Computed values

With r²SCAN+rVV10, we obtain for MnCu (P4/mmm) a calculated band gap of 0.0 eV.
Calculations on Ru2RhAl3 (Cmmm) (constrained to the Ru2NiAl3 lattice) with SevenNet-l3i5 (machine-learned potential) (remark: without LO-TO splitting) yield a highest-frequency Γ mode without LO–TO splitting of 350 cm^-1.
With DFT-r2SCAN, we obtain for CuAg2C3N3S3 (Cm) an εs of 6.
With DFT-r2SCAN, we obtain for Cs3VO2S2 (Imm2) (remark: doubtful: it relaxed to a cell whose proportions differ from the given one's by over 8%) a CBM effective mass of 2.42 mₑ.
With vdW-DF-cx, we obtain for TlCu2InCl6 (R-3) (pressure: 2 GPa) (remark: doubtful: it relaxed to a cell whose proportions differ from the given one's by over 8%) a calculated band gap of 1.6 eV.
Calculations on ordered Hg0.5Cd0.25Zn0.25O (I-42m) with DFT-r2SCAN (remark: doubtful: the cell is unstable against strain in DFT) yield a second-order elastic constant C11 of 115.8 GPa, a second-order elastic constant C12 of 104.9 GPa, a second-order elastic constant C13 of 108.4 GPa, a second-order elastic constant C33 of 129.9 GPa and a second-order elastic constant C44 of -32.89 GPa.
With DFT-PBEsol, we obtain for SrCd2Bi2 (C2/m) (constrained to the SrZn2Bi2 lattice) (remark: without LO-TO splitting) a highest-frequency Γ mode without LO–TO splitting of 136 cm^-1.
With r²SCAN+D4, we obtain for ordered K0.5Na0.5O3At (R3) (remark: doubtful: it includes the strain energy of another functional's geometry) a ΔHf of -1.1 eV/atom.
With DFT-HSE06, we obtain for Ba2Ga (I4/mcm) a volume of 45 Å³ per atom.
Calculations on Cd2MgSTe2 (P3m1) with MS-PBEl yield a volume of 32 Å³ per atom.
With PET-MAD-S 1.6 (machine-learned potential), we obtain for ZnSiN2 (P3m1) a modulus of rigidity (Hill average) of 104.8 GPa, a Young's modulus (Voigt–Reuss–Hill average) of 264.4 GPa, a second-order elastic constant C11 of 337.5 GPa, a second-order elastic constant C12 of 122.7 GPa, a second-order elastic constant C13 of 84.10 GPa and a second-order elastic constant C33 of 408.9 GPa.
Calculations on AuAgBr6 (P312) with DFT-PBEsol yield a bulk elastic modulus of 32 GPa.
With DFT-PBEsol, we obtain for NaYAs2O7 (C2) (+1% uniaxial strain along [100]) an average high-frequency dielectric constant of 3.122 and a static refractive index n(0) averaged over directions of 1.767.
Calculations on Cs4IF3 (Pm-3m) with PBE0 (remark: doubtful: it includes the strain energy of another functional's geometry) yield a mixing enthalpy with respect to Fm-3m CsF and Fm-3m CsI of 235.8 meV per atom.
With DFT-r2SCAN, we obtain for Cu5Sn2 (P4/mmm) a ΔHf of 0.1 eV/atom.
Calculations on Ir5RhSi4 (C2/m) (biaxially strained by +3.6% in the (001) plane) with PET-OMat-S (machine-learned potential) yield a minimum optical phonon frequency ω_min at the Γ point (imaginary modes negative) of 55.32 cm^-1.
With DFT-r2SCAN, we obtain for ordered SnS0.25Se0.5Te0.25 (P4mm) a volume of 29 Å³ per atom.
Calculations on Mg5CdHfO8 (Immm) with DFT-r2SCAN yield a ΔHf of -2.8 eV/atom.
With HSE06+BSE, we obtain for tetragonal hafnia (under biaxial strain of -3.6% in the (001) plane, other dimensions fixed) an index of refraction n at a wavelength of 589 nm accounting for electron-hole attraction of 2.253. When unstrained HfO2 (phase not stated) is measured, the refractive index is 2.122 (at 589 nm).
With DFT-r2SCAN, we obtain for Ba3Hf2O7 (I4/mmm) (biaxially strained by +1.5% in the (100) plane) (remark: without LO-TO splitting) a highest-frequency Γ mode without LO–TO splitting of 641 cm^-1.
With DFT-r2SCAN, we obtain for LaPrSc2Pt4Zn2 (C222) a near-Fermi-level density of states (DOS, window half-width ≈ 0.4 eV) of 0.858 states/eV per atom, a spin polarization around the Fermi energy of 27.47 %, a maximum local spin moment of 2.106 μ_B and a mixing enthalpy with respect to I-4m2 LaScPt2Zn and I-4m2 PrScPt2Zn of 9.984 meV per atom.
Calculations on Ba2IrNiO6 (Fm-3m) (under biaxial strain of +3% in the (001) plane, other dimensions fixed) with DFT-PBEsol (remark: without LO-TO splitting) yield a highest-frequency Γ mode without LO–TO splitting of 632 cm^-1.
Calculations on cadmium silicon phosphide (CdSiP2) (Pna21) with DFT-r2SCAN (remark: without LO-TO splitting) yield a highest-frequency Γ mode without LO–TO splitting of 491 cm^-1.
Calculations on PdNi2AgSn2 (Cmmm) with DFT-PBEsol yield a near-Fermi-level density of states (DOS, window half-width ≈ 0.4 eV) of 0.506 states/eV per atom.
Calculations on ordered InP0.2As0.8 (Imm2) with PET-MAD-S 1.6 (machine-learned potential) yield an elastic Debye temperature θD of 236.1 K.
With PET-OMat-S (machine-learned potential), we obtain for ordered Mo2CSi0.5Ge0.5 (P-6m2) a second-order elastic constant C44 of 126.9 GPa, a Poisson's ratio (Hill) of 0.329, an isotropic aggregate VP of 6.358 km s⁻¹, a vt (polycrystal) of 3.211 km s⁻¹ and an elastic Debye temperature θD of 454.6 K.
With DFT-PBEsol, we obtain for Be3Hg5S6Se2 (P3m1) a volume of 22 Å³ per atom.
Calculations on SbTeSe (C2/m) with PET-OMAD-S (machine-learned potential) yield a ΔHf of -0.1 eV/atom.
With DFT-HSE06, we obtain for Ca2ZnSi (Amm2) a near-Fermi-level density of states (DOS, window half-width ≈ 0.2 eV) of 0.359 states/eV per atom and a mean Fermi speed of 4.791 10⁵ m/s.
With DFT-PBEsol, we obtain for V2Al3 (C2/m) (+2% uniaxial strain along [001]) (remark: without LO-TO splitting) a highest-frequency Γ mode without LO–TO splitting of 363 cm^-1.
With SOGGA, we obtain for AgAuCd2Ga2Te6 (P1) a volume of 31 Å³ per atom.
Calculations on Ni2ScGe2 (I4/mmm) with DFT-r2SCAN (remark: without LO-TO splitting) yield a highest-frequency Γ mode without LO–TO splitting of 278 cm^-1.